Calculated properties

Within rVV10, ordered Hf0.5Ti0.5Te3 (Pm) is found to have a heat of formation of -0.50 eV per atom.
Within DFT (LDA), AgIn5 (P4/mmm) is found to have an average volume per atom of 23.0 Å³/atom.
Within DFT-HSE06, ordered Ge0.25Si0.75 (Pmmn) is found to have a theoretical E_gap of 1.09 eV.
Within DFT-r2SCAN, AsB4N2P (R3m) ([11-20] axis strained by +2.4%, remaining dimensions unchanged) is found to have an average nearest-neighbour interatomic distance of 1.708 angstrom, a shortest As nearest-neighbour distance of 1.914 angstrom and a first-shell As bond distance (max.) of 2.057 angstrom.
CdMn3N (Pm-3m) (in the unit cell of Mn3ZnN) was studied in DFT-HSE06 (remark: without LO-TO splitting), where its maximum zone-center phonon frequency (no LO-TO splitting) equals 597 cm^-1.
Within DFT-r2SCAN, Mo2Nb (P4/mmm) (remark: doubtful) is found to have a DOS within ~0.2 eV of EF of 0.470 states/eV per atom.
Al4AsPSb2 (R3m) was studied in CAM-B3LYP+SOC, where its compression modulus equals 69 GPa.
Within DFT-HSE06, CaMgRb2Sb2 (P-4m2) is found to have a theoretical min. direct gap of 1.816 eV.
AlNaS2 (I-4m2) was studied in DFT-HSE06, where its theoretical E_gap equals 3.56 eV.
Within DFT-HSE06, BaHfLaO6Sr (Cm) is found to have an average volume per atom of 16.2 Å³/atom.
gray tin (tin) ((001) biaxial strain, ε = -2.4%) was studied in DFT-r2SCAN, where its DOS within ~0.2 eV of EF equals 0.029 states/eV per atom, its strain energy Es equals 9.327 meV per atom and its mean in-plane stress σ∥ (positive = tensile) equals -1.820 GPa.
Within Stillinger-Weber (force field), Cd4HgSeTe4 (I-4m2) (remark: without LO-TO splitting) is found to have a maximum zone-center phonon frequency (no LO-TO splitting) of 237 cm^-1.
Within DFT-PBEsol, Ag2CdGeSe2Te2 (C2) (-0.5% [010] uniaxial strain) is found to have an average volume per atom of 28.2 Å³/atom.
Measurements on unstrained GaGeMn (Cu2Sb type, P4/nmm) find a saturation moment per atom of 0.553 μB. Within rVV10, GaGeMn (P4/nmm) (ε_biax = -3.6% in the (100) plane, all other strains zero) is found to have a magnetic moment of 0.56 μB per atom.
Within PET-OMAD-S+D3(BJ) (machine-learned potential), Hf2S5SeTi (Cm) (+4.5% [100] uniaxial strain) (remark: without LO-TO splitting) is found to have a maximum zone-center phonon frequency (no LO-TO splitting) of 339 cm^-1.
CaRuZn2 (P4/mmm) was studied in DFT-PBEsol, where its DOS within ~0.2 eV of EF equals 0.514 states/eV per atom, its average Fermi velocity equals 2.983 10⁵ m/s, its polycrystalline shear modulus in the Voigt-Reuss-Hill approximation equals 43.30 GPa, its Hill-averaged Young's modulus equals 111.9 GPa, its elastic stiffness c11 equals 130.0 GPa and its elastic stiffness c12 equals 100.7 GPa.
ordered In0.75Ga0.25As (Pmm2) was studied in DFT-HSE06, where its average volume per atom equals 27.0 Å³/atom.
Au4Cu (I4/mmm) was studied in DFT-PBEsol, where its DOS within ~0.2 eV of EF equals 0.304 states/eV per atom, its unscreened plasma energy averaged over polarisation directions equals 8.482 eV, its ab-plane unscreened plasma frequency equals 8.625 eV, its c-axis Drude plasma frequency equals 8.188 eV, its ⟨ρλ⟩ (orientational average) equals 8.537 10⁻¹⁶ Ω m² and its product of resistivity and electron mean free path in the ab plane equals 8.157 10⁻¹⁶ Ω m².
Within DFT-r2SCAN, Ca2Zn2SiAs (P-6m2) is found to have a heat of formation of -0.64 eV per atom.
InAl4P4Sb (R3m) was studied in GAM, where its average volume per atom equals 23.4 Å³/atom.
TlAu2Sb (Pm) was studied in DFT-PBEsol (remark: doubtful), where its average Fermi velocity equals 8.850 10⁵ m/s.
Within DFT (LDA), TiCuZnAl (Pmmm) (on the lattice of TiAuZnAl) is found to have a DOS within ~0.2 eV of EF of 0.734 states/eV per atom and an average Fermi velocity of 3.497 10⁵ m/s.
Within DFT-r2SCAN, Al2AsGaP2 (P3m1) (under 0.5 GPa) is found to have a theoretical min. direct gap of 2.077 eV.
Within vdW-DF3-opt2, AsGa4PSb2 (Pmm2) is found to have a Debye temperature ΘD from the average sound velocity of 284.3 K.